compound, symmetry, system, functional, remark, result
3C-SiC, F-43m, "N on C's site next to a vacancy of Si, 3C polytype, charge 0, spin 3/2, about C3v symmetry, nucleus: C with 4 Si at 1.88 to 1.90 Å, 2.91 Å from the atom with the most spin, mean of 3 alike", HSE06, a state with opposed spins is lower; not HSE06's ground state, carbon-13 contact hyperfine coupling 6.28 MHz; axial component b of the carbon-13 hyperfine tensor (A∥ = a + 2b) 1.62 MHz; ∫(ρ↑ − ρ↓) dV over the atom's Voronoi cell 0.043 electrons; integrated s spin density inside the atomic PAW sphere 0.003 electrons; PAW-sphere p spin population of the atom 0.024 electrons
C, Fd-3m, "Cu on C's site, charge +1, spin 1, about C3v symmetry, nucleus: C with 4 C at 1.49 to 1.56 Å, 2.57 Å from the atom with the most spin, mean of 6 alike", DD-PBE0 on HSE06 geometries, -, carbon-13 contact hyperfine coupling -4.60 MHz; axial component b of the carbon-13 hyperfine tensor (A∥ = a + 2b) 1.32 MHz; ∫(ρ↑ − ρ↓) dV over the atom's Voronoi cell 0.013 electrons